optB88-vdW//rev-vdW-DF2 gives the reaction SiClF2* → SiF2* + Cl* on Si-terminated NiSi2(111) (remark: the same calculation in rev-vdW-DF2 missed its lab check) a reaction barrier measured from the adsorbed reactant of 0.87 eV.
PBEsol ΔSCF on r2SCAN+rVV10 geometries gives a C atom (bonded to 3 H and N; one of 4 alike) of intact adsorbed SiMe2(NMe2)2 on bare amorphous InGaZnO4 (coverage 0.86 per nm²) (remark: not checked against measurements; one small patch, and a learned potential made the glass) a change in C 1s binding energy from that of C bonded to one N and 3 H in bis(dimethylamino)dimethylsilane vapour of 0.82 eV.
r2SCAN+rVV10 gives atomic H adsorbed on Ge(111), with one H on each top Ge atom (coverage 0.80 per nm²) (remark: at best metastable, as a reacted form is lower in r2SCAN+rVV10; a bond of the surface opens) a net charge of the adsorbed species by Bader partitioning of -0.33 e, a vacuum level shift upon adsorption of 0.05 eV and an adsorbate magnetic moment, Hirshfeld spin analysis, magnitude of 0.03 Bohr magnetons.
optB88-vdW//r2SCAN+rVV10 predicts that the reaction AlMe3 → C3H8Al* + H* (by C-H scission; AlMe3 = trimethylaluminium) at a full inhibitor layer of acetic acid (bound by AcOH → C2H3O2* + ½ H2; 7.6 per nm²), less one molecule per cell, on clean Ru(0001) (simulation cell cross-section 1.57 nm²) (remark: not checked against measurements; an unconfirmed saddle; the inhibitors move aside, over an unknown barrier) has an ETS relative to the separated reactants of -0.14 eV, an activation energy Ea referenced to the adsorbed state of 0.61 eV and a change in transition-state energy due to the inhibitor (inhibited − uninhibited, most favorable site on each) of 0.96 eV.
r2SCAN+rVV10 gives SiH2Cl2 adsorbed on fluorinated rutile SnO2(110), with 4.7 terminal F and 4.7 bridging F per nm² (coverage 0.78 per nm², intact) (remark: not checked against measurements; depends on the slab's thickness; at best metastable, as a reacted form is lower in r2SCAN+rVV10) an electronic adsorption energy ΔE_ads, exothermic negative of -0.37 eV.
r2SCAN+rVV10 gives a Mo atom (in Cl2HMoO2; bonded to 2 O, H and 2 Cl, and to Si of the surface) of reacted MoO2Cl2 (split into Cl2MoO (on H and Si) and O (on Si)) on Si(111) surface with each outermost Si atom capped by one H atom (adsorption density 0.87 nm⁻²) (remark: other products may be lower) a height along the surface normal, measured from the adsorbate-free slab's topmost heavy atom of 2.2 Å.
HSE06-D3(BJ)//r2SCAN+rVV10 gives the reaction Ge2H5* → GeH* + GeH4(g) (elimination from an adsorbed fragment; the group's GeH3 leaves with one of its own H atoms) at two bonded surface atoms (Ge-Ge2H5 and Ge-H) on Si(110) surface with its remaining dangling bonds terminated by H (periodic surface cell, 1.25 nm²) (remark: not checked against measurements) a reaction energy including product desorption of 1.64 eV.
harmonic transition-state theory on RPBE//rev-vdW-DF2 gives SiBrCl(a) → SiBr(a) + Cl(a) on the Si-terminated (110) face of Mo₃Si a decadic logarithm of the forward rate coefficient in s⁻¹ at 200 °C of 7.7, a decadic logarithm of the forward rate coefficient in s⁻¹ at 300 °C of 8.6, a decadic logarithm of the forward rate coefficient in s⁻¹ at 400 °C of 9.2 and a log10(k_rev/s⁻¹) at 300 °C, per site at unit coverages of 8.6.
HSE06 ΔSCF on r2SCAN+rVV10 geometries gives a C atom (in C3H9Si; bonded to 3 H and Si; one of 3 alike) of the adsorbed product of the step SiMe3(NMe2) → SiMe3* + NMe2* on clean monoclinic HfO₂(-111) slab (adsorption density 0.76 nm⁻²) (remark: its lab check passed, but had no case like this; the product may have lower forms) a C 1s core ionization energy (relative to the vacuum level of the surface with no adsorbate, calibrated using one experimental peak) of 289.51 eV.
PBEsol at r2SCAN's lattice predicts that the (Mg_{Si}–B_{Si}) defect complex in alpha-quartz SiO₂ (charge 0, C1 symmetry, local vibrational mode: the 2nd highest of 4) (remark: its lab check passed, but had no case like this) has a mode frequency (harmonic) of 1320 cm^-1.
ωB97M-V//ωB97X-D3(BJ) predicts that gaseous InBr3(OMe2) (name: tribromo(dimethyl ether)indium) has an In 5s AO contribution to the excess-electron MO (fragmented anion) of 37 %, a Br 4p AO contribution to the excess-electron MO (fragmented anion) of 37 %, an In 5p AO contribution to the excess-electron MO (fragmented anion) of 19 %, a fraction of the fragmented anion's excess-electron orbital lying outside the occupied free-atom shells of 6 % and a r.m.s. radius of the captured electron's orbital in the anion after dissociation of 2.3 Å.
scalar-relativistic r2SCAN gives a pair of neutral Rb and I atoms in vacuum (positive sign corresponds to δ+ on I, lowest electronic state obtained) a dipole moment at R = 0.3 Å of -1.93 D, a dipole moment at R = 0.35 Å of -2.86 D, a dipole moment at R = 0.4 Å of -1.90 D, a dipole moment at R = 0.45 Å of 1.04 D, a dipole moment at R = 0.5 Å of -2.20 D and a dipole moment at R = 0.6 Å of -2.19 D.
r2SCAN+rVV10 predicts that the etch step HBr(g) → Br (on 1 Ti) + H (on 1 O) (HBr splitting its H-Br bond, starting over Ti and O) on bare tetragonal SrTiO3(001), TiO2-ended (1.21 nm² cell) has a ZPE correction to the reaction energy (separated reactants → product) of 0.17 eV.
r2SCAN+rVV10//rev-vdW-DF2 gives the reaction CH3CH2C(O)CCHC* → CH3CHC(O)CCHC* + H* on Mo(110) (remark: not checked against measurements) a reaction energy for separately adsorbed reactants and products of -0.23 eV.
BEEF-vdW on rev-vdW-DF2 geometries gives an ordered monolayer of the phosphonic acid C6H7O3P (R-PO(OH)2 → RPO3H* + ½ H2, R = phenyl) on clean Cu(100) (packing density 3.94 molecules/nm², 2 per supercell) (remark: not checked against measurements) a ΔE_rxn per molecule (vs uncoated surface + gas, negative if favourable) of -1.54 eV and a work function of the unfunctionalized surface of 4.75 eV.
optB88-vdW//r2SCAN+rVV10 gives the reaction C5H9O2* + H2 → tBuCOOH + H* at a full inhibitor layer of pivalic acid (bound by tBuCOOH + NH2* → C5H9O2* + NH3; 3.4 per nm²) on amorphous Si₃N₄ with 4.3×10¹⁴ cm⁻² NH₂ and 4.3×10¹⁴ cm⁻² NH (simulation cell cross-section 1.16 nm²) (remark: r2SCAN+rVV10 missed its lab check on layers' densities and losses; its edge-sharing tetrahedra may be unusually reactive; one patch of a glass that a learned potential made; the slab has a lower form) a ΔE_rxn (separated reactants → adsorbed products) of 0.16 eV, an overall reaction energy, separated reactants to separated products of 1.32 eV and a product desorption energy of 1.17 eV.
r2SCAN+rVV10//rev-vdW-DF2 predicts that CN(ads) on Rh(211) (cell cross-section 1.07 nm^2) (remark: the surface itself rearranges; may be far too high, as forms that rebuild the surface were set aside; the slab's lower magnetic state isn't used) has an E_f/adsorbate (mean) at 12.2 per nm², gas references CH₄, NH₃ and H₂ of 2.90 eV.
transition-state theory on optB88-vdW//r2SCAN+rVV10 (no better than guessing on published processes) predicts that the initial uptake of tetrakis(dimethylamido)hafnium after the inhibitor butanal (100 Pa; a layer with a one-molecule gap in each cell wherever it stays) on bare W(110) versus methylated amorphous SiO2 (a model of SiOCH), with 2.8 Si-CH3 and 1.4 OH per nm² (precursor at 10 Pa) (remark: r2SCAN+rVV10 missed its lab check on sticking probabilities; first steps on ideal surfaces, not a film's selectivity; one patch of a glass that a learned potential made; the limits are for a further step that takes 1 s or no time; the slab may have a lower form; this approach missed its lab check on selectivity; uptake on SiOCH may be too high; uptake on W(110) may be too high) has a lower bound on log10 of the ratio of uptake rates, W(110) to SiOCH, at 150 °C of -5.0, a lower bound on log10 of the ratio of uptake rates, W(110) to SiOCH, at 250 °C of -6.1, a lower bound on log10 of the ratio of uptake rates, W(110) to SiOCH, at 350 °C of -6.8, an upper limit of the log10 uptake-rate ratio W(110)/SiOCH at 150 °C of -2.7, an upper limit of the log10 uptake-rate ratio W(110)/SiOCH at 250 °C of -4.3 and an upper limit of the log10 uptake-rate ratio W(110)/SiOCH at 350 °C of -5.3.
r2SCAN on r2SCAN+rVV10 geometries predicts that the reaction Si-Si + NH3 → Si-NH2 + H-Si of one molecule with one Si-Si bond in amorphous hydrogenated silicon carbide (a-SiC:H) containing 42 at.% hydrogen (Si₄₀C₄₄H₆₀ model) (attack on one representative Si center with 1 H, 2 C and 1 Si neighbors, breaking its 2.31 Å bond to Si with 2 C and 2 Si neighbors at 103°, 113° and 114° to that bond) (remark: barely checked against measurements; the glass is a bond-switching model; other bonds change too; probably about 0.2 eV too low, to judge by coupled cluster on molecules) has a transition-state energy relative to the gas-phase molecule and pristine glass of 3.16 eV and a ΔE‡ relative to the molecule's lowest minimum beside the bond of 3.00 eV.
LC-ωPBE-D3(BJ)/SMD//B3LYP-D4 with no outer waters gives the aqueous conversion of [Co(C4H4NO2)(H2O)5]⁺ (octahedral, quartet, ligand bound by 1 amide N) to [Co(C4H4NO2)(H2O)4]⁺ (trigonal bipyramidal, quartet, ligand bound by 1 amide N) (balanced by liquid water; ligand, in any protonation state: succinimidate) (remark: not checked against measurements) a standard Gibbs free energy change at 25 °C of 13.4 kJ mol⁻¹.
harmonic transition-state theory on RPBE//rev-vdW-DF2 predicts that the reaction Mo((CH3)3CN)2(N(CH3)2)(NH)* → Mo((CH3)3CN)2(HN(CH3)2)N* on Mo/N-terminated β-Mo2N(001) (remark: the program warned about an electronic state; a much lower path may exist) has a decadic logarithm of the forward rate coefficient in s⁻¹ at 200 °C of -3.5, a decadic logarithm of the forward rate coefficient in s⁻¹ at 300 °C of -0.5, a decadic logarithm of the forward rate coefficient in s⁻¹ at 400 °C of 1.6 and a log10(k_−1/s⁻¹), reverse step, T = 300 °C of 6.9.
TASK gives an O vacancy near the interface of amorphous SiO2 on amorphous InGaZnO4 (model 2) (2.3 Å into the amorphous InGaZnO4 from interface 1, at a site bonded to 1 Ga + 1 In + 1 Zn) (remark: one site in one model; one charge is only metastable; the glass itself may hold the carrier; the defect moves or rebonds away from this site; includes a wider rearrangement of the stack; not converged with the cell's size; an unsure charge correction; a lower structure may be missing; the same calculation in HSE06 missed its lab check) a (+2/0) charge transition level above the VBM of amorphous InGaZnO₄ of 2.64 eV.